{"compound": "orthorhombic Al5 La1 Zn2", "space_group": "Immm", "method": "DFT-r2SCAN", "interband imaginary permittivity ε″ at 0.5 eV": 89, "interband imaginary permittivity ε″ at 0.75 eV": 55, "interband imaginary permittivity ε″ at 1 eV": 51, "interband imaginary permittivity ε″ at 1.25 eV": 47, "interband imaginary permittivity ε″ at 1.5 eV": 38, "interband imaginary permittivity ε″ at 2 eV": 30}
{"compound": "orthorhombic Ni4 Si4 Y3", "space_group": "Immm", "method": "DFT-r2SCAN", "interband imaginary permittivity ε″ at 3 eV": 14, "interband imaginary permittivity ε″ at 5 eV": 9.5}
{"compound": "Mn2CrAl", "space_group": "Fm-3m", "method": "DFT-r2SCAN", "interband imaginary permittivity ε″ at 0.5 eV": 30, "interband imaginary permittivity ε″ at 0.75 eV": 20, "interband imaginary permittivity ε″ at 1 eV": 15, "interband imaginary permittivity ε″ at 1.25 eV": 28, "interband imaginary permittivity ε″ at 1.5 eV": 27, "interband imaginary permittivity ε″ at 2 eV": 10}
{"compound": "rhombohedral La4 Mg1 Zn2", "space_group": "R-3m", "method": "DFT-r2SCAN", "interband imaginary permittivity ε″ at 0.5 eV": 84, "interband imaginary permittivity ε″ at 0.75 eV": 49, "interband imaginary permittivity ε″ at 1 eV": 28, "interband imaginary permittivity ε″ at 1.25 eV": 24, "interband imaginary permittivity ε″ at 1.5 eV": 25, "interband imaginary permittivity ε″ at 2 eV": 22}
{"compound": "trigonal Ba1 Mg2 Sn2 Sr1", "space_group": "P-3m1", "method": "DFT-r2SCAN", "interband imaginary permittivity ε″ at 3 eV": 13, "interband imaginary permittivity ε″ at 5 eV": 4.8}
{"compound": "tetragonal Ti3 Zn2", "space_group": "I4/mmm", "method": "DFT-r2SCAN", "interband imaginary permittivity ε″ at 0.5 eV": 45, "interband imaginary permittivity ε″ at 0.75 eV": 34, "interband imaginary permittivity ε″ at 1 eV": 37, "interband imaginary permittivity ε″ at 1.25 eV": 34, "interband imaginary permittivity ε″ at 1.5 eV": 29, "interband imaginary permittivity ε″ at 2 eV": 22}
{"compound": "cubic Au1 Ca1 La1 Pt1", "space_group": "F-43m", "method": "DFT-r2SCAN", "interband imaginary permittivity ε″ at 0.5 eV": 83, "interband imaginary permittivity ε″ at 0.75 eV": 21, "interband imaginary permittivity ε″ at 1 eV": 9.1, "interband imaginary permittivity ε″ at 1.25 eV": 6.8, "interband imaginary permittivity ε″ at 1.5 eV": 6.4, "interband imaginary permittivity ε″ at 2 eV": 11}
{"compound": "Heusler MgPd2In", "method": "DFT-r2SCAN", "interband imaginary permittivity ε″ at 0.5 eV": 8.8, "interband imaginary permittivity ε″ at 0.75 eV": 2.9, "interband imaginary permittivity ε″ at 1 eV": 1.5, "interband imaginary permittivity ε″ at 1.25 eV": 1.0, "interband imaginary permittivity ε″ at 1.5 eV": 0.92, "interband imaginary permittivity ε″ at 2 eV": 2.9}